Simulation summary

* SrPtSi (#198): GGA-PBE average volume per atom 23.3 Å³ per atom
* CoPtSi$_{4}$ (#166), (11-20) surface plane, 5.8 Å thick film: GGA-PBE DOS within ~0.2 eV of E$_{F}$ 0.480 states/eV per atom
* Mo$_{2}$SeTe$_{3}$ (#11), 2D sheet, 2L: r2SCAN+rVV10 conduction band minimum below the vacuum level 3.80 eV
* monoclinic ZnWO$_{4}$, (001) surface plane, 7.5 Å thick film: GGA-PBEsol valence band maximum below the vacuum level 7.61 eV
* In5PAs3Sb (R3m), (11-20) surface, 4.3 Å film: GGA-PBEsol valence band maximum below the vacuum level 5.10 eV
* Si5C4Ge (Cm), neutral H interstitial, 30-atom cell, from the pure elements: r²SCAN formation energy E$_{f}$ 0.63 eV
* TlNaF$_{2}$ (#166), (11-20) surface plane, 3.5 Å thick film: HSE06@PBE calculated bandgap 5.26 eV
* TaNbN2 (Pmm2), neutral Nb-on-Ta antisite (site 2 of 2), 24-atom cell, from the pure elements: PET-OMAD-S (machine-learned potential) formation energy E$_{f}$ 0.01 eV